Task: estimate the r²SCAN result for Sc2Ca3O7 (I4/mmm).
Answer: mass per unit volume 3.291 g/cm^3, mean distance to the closest neighbouring atom 2.135 Å, unit cell dimension a 4.054 Å, cell length c 19.78 Å and Ca-site bond distance averaged over the first neighbor shell 2.752 Å

When PdV3 (Pm-3n) is measured, a = 4.816 Å (Cr3Si type).
Task: estimate the r²SCAN result for A15 PdV3.
Answer: mass per unit volume 7.853 g/cm^3, mean distance to the closest neighbouring atom 2.464 Å, unit cell dimension a 4.786 Å and Pd-site bond length averaged over the 12 nearest neighbours 2.676 Å

Task: estimate the r²SCAN result for Y6Sb3AsSe2 (C2).
Answer: mass per unit volume 5.786 g/cm^3, mean distance to the closest neighbouring atom 2.948 Å, unit cell dimension a 7.360 Å, cell length b 12.73 Å, cell length c 7.352 Å and cell angle beta (conventional cell) 109.4 deg

Task: estimate the r2SCAN+rVV10 result for AlLiSe2 (P-4m2).
Answer: mass per unit volume 3.552 g/cm^3, mean distance to the closest neighbouring atom 2.453 Å, unit cell dimension a 4.039 Å, cell length c 5.498 Å and Li-site bond length averaged over the 8 nearest neighbours 2.655 Å

Task: estimate the r²SCAN result for AlZnY2C (P4/mmm).
Answer: mass per unit volume 4.840 g/cm^3, mean distance to the closest neighbouring atom 2.411 Å, unit cell dimension a 4.971 Å, cell length c 3.918 Å and Zn-site bond length averaged over the 22 nearest neighbours 3.609 Å

Q: What does HSE06 give for NbBiPb2O6 (C2/m)?
A: The mass per unit volume is 9.008 g/cm^3, the mean distance to the closest neighbouring atom is 2.119 Å, the unit cell dimension a is 10.05 Å, the cell length b is 5.874 Å, the cell length c is 6.132 Å and the cell angle beta (conventional cell) is 124.2 deg.

Q: What does r²SCAN give for ScInNa2S4 (P-3m1)?
A: The mass per unit volume is 3.331 g/cm^3, the mean distance to the closest neighbouring atom is 2.689 Å, the unit cell dimension a is 3.777 Å, the cell length c is 13.47 Å and the Na-site bond length averaged over the 6 nearest neighbours is 2.905 Å.

Q: What does r²SCAN give for Al5Cu (P-3m1)?
A: The mass per unit volume is 3.635 g/cm^3, the mean distance to the closest neighbouring atom is 2.693 Å, the unit cell dimension a is 2.809 Å, the cell length c is 13.27 Å and the Cu-site bond length averaged over the 12 nearest neighbours is 2.693 Å.

Task: estimate the HSE06 result for Cd7S4Te3 (Imm2).
Answer: mass per unit volume 5.245 g/cm^3, mean distance to the closest neighbouring atom 2.616 Å, unit cell dimension a 4.367 Å, cell length b 30.57 Å, cell length c 6.157 Å and average distance from Te to its 4 nearest neighbors 2.808 Å

Task: estimate the r²SCAN result for Hf4Zr4SiGe3 (I4mm).
Answer: mass per unit volume 9.267 g/cm^3, mean distance to the closest neighbouring atom 2.803 Å, unit cell dimension a 5.593 Å, cell length c 15.18 Å and Hf-site bond length averaged over the 8 nearest neighbours 2.827 Å

Q: What does r²SCAN give for Au2HfSr (P4/mmm)?
A: The mass per unit volume is 11.88 g/cm^3, the mean distance to the closest neighbouring atom is 3.003 Å, the unit cell dimension a is 3.500 Å, the cell length c is 7.533 Å and the Au-site bond length averaged over the 5 nearest neighbours is 2.892 Å.

Q: What does r²SCAN give for GaAl3As2Bi2 (P3m1)?
A: The mass per unit volume is 5.460 g/cm^3, the mean distance to the closest neighbouring atom is 2.545 Å, the unit cell dimension a is 4.240 Å, the cell length c is 14.03 Å and the Bi-site bond length averaged over the 4 nearest neighbours is 2.688 Å.

Task: estimate the r²SCAN result for WTiN2 (I41/amd).
Answer: mass per unit volume 11.02 g/cm^3, mean distance to the closest neighbouring atom 2.119 Å, unit cell dimension a 4.281 Å, cell length c 8.541 Å and W-site bond length averaged over the 6 nearest neighbours 2.146 Å

Task: estimate the r²SCAN result for ZnSiN2 (I-42d).
Answer: mass per unit volume 4.922 g/cm^3, mean distance to the closest neighbouring atom 1.820 Å, unit cell dimension a 4.444 Å, cell length c 8.301 Å and N-site bond length averaged over the 4 nearest neighbours 1.894 Å

Q: What does HSE06 give for ordered In0.25Ga0.75N (Pm)?
A: The mass per unit volume is 6.399 g/cm^3, the mean distance to the closest neighbouring atom is 1.963 Å, the unit cell dimension a is 5.313 Å, the cell length b is 3.263 Å, the cell length c is 5.688 Å and the cell angle beta (conventional cell) is 90.11 deg.

Task: estimate the r²SCAN result for AuIr5Cr2 (I4/mmm).
Answer: mass per unit volume 18.42 g/cm^3, mean distance to the closest neighbouring atom 2.715 Å, unit cell dimension a 5.459 Å, cell length c 7.638 Å, average distance from Ir to its 12 nearest neighbors 2.720 Å and average distance from Au to its 12 nearest neighbors 2.720 Å